ZnCuAl$_4$O$_8$ (F$\bar{4}$3m, cubic)
functional: r²SCAN
largest spin moment on one atom: 0.650 μB